Simulation summary

Within M06-SX, Zn5MgSe2Te4 (space group P3m1, trigonal) is found to have a calculated band-gap energy of 1.76 eV. Within PBEsol+D3(BJ), C7H4Br2Se (space group P21/m) (remark: doubtful) is found to have an effective mass of electrons of 1.33 m_0. Mn6Mo3CrV2 (space group I4mm, tetragonal) (at 4.5 GPa) was studied in r2SCAN meta-GGA, where its change in cell volume equals -1.558 %. Within vdW-DF3-opt1, Na2CsAs (space group R3m, rhombohedral) (remark: doubtful: it includes the strain energy of another functional's geometry) is found to have a formation energy per atom of -0.40 eV per atom. NiPt5Fe4 (space group P4/mmm, tetragonal) (at 1.5 GPa) was studied in DFT (PBEsol), where its DOS within ~0.2 eV of EF equals 0.887 states/eV per atom, its spin polarization near the Fermi level equals -27.65 % and its largest on-site spin moment equals 2.838 μB. Within PBEsol+DMFT, Sn2InFe3 (space group P6/mmm, hexagonal) is found to have a highest long-lived on-site d-electron moment in the paramagnetic (PM) phase of 1.539 μB, a maximum instantaneous local moment of a d shell of 2.167 μB and a quasiparticle mass renormalization of 3.937. PbNiLuLi (space group F-43m, cubic) ((001) biaxial strain, ε = +1.5%) was studied in DFT-LDA (remark: doubtful: the gap is so narrow that the bands may be inverted), where its effective mass of electrons equals 0.64 m_0. Within LDA+SOC, La3Sn4Ge2 (space group C2/m) is found to have a DOS within ~0.2 eV of EF of 0.561 states/eV per atom. GaCo6Cu5 (space group Cmmm, orthorhombic) was studied in HSEsol (remark: doubtful: it relaxed to a cell whose proportions differ from the given one's by over 8%), where its calculated band-gap energy equals 0.00 eV. Within HSE06 hybrid DFT, MnP-type MoAs (space group Pnma) (-0.75% uniaxial strain along [010]) is found to have a DOS within ~0.2 eV of EF of 0.345 states/eV per atom, a strain energy of 0.671 meV atom⁻¹ and a σ (uniaxial, tension positive) of -1.642 GPa. Within DFT (PBEsol), TaTiO4 (space group I-4m2, tetragonal) ((001) biaxial strain, ε = +0.8%) is found to have a net spin moment of 0.12 μB per atom. RuCr2TiC2 (space group P63/mmc, hexagonal) was studied in PBEsol+DMFT, where its highest long-lived on-site d-electron moment in the paramagnetic (PM) phase equals 0.352 μB, its maximum instantaneous local moment of a d shell equals 1.934 μB and its quasiparticle mass renormalization equals 1.304. Sn2Pb4ZnMgSe4S4 (space group Pm, monoclinic) (at 4 GPa) was studied in DFT (PBEsol), where its V/N equals 22.8 A^3/atom. Experiment gives MnTe2 (pyrite, Pa-3) a bulk modulus of 32.4 GPa. 1T-manganese ditelluride was studied in DFT-LDA, where its K0 equals 46 GPa. Within r2SCAN meta-GGA, SnSi5 (space group C222, orthorhombic) (using the GeSi5 cell parameters) is found to have an avg. NN distance rNN of 2.339 Å and a ⟨d⟩ from the Sn site to its 4 NNs of 2.488 Å. Within vdW-DF2, Rh2Sr2GeSi (space group P4mm, tetragonal) is found to have an optical reflectivity at a wavelength of 589 nm of 42.30 %, a real refractive index (589 nm) of 2.157, an extinction coefficient k at 589 nm of 2.233, a real refractive index (193 nm) of 1.287 and an extinction coefficient k at 193 nm of 1.381.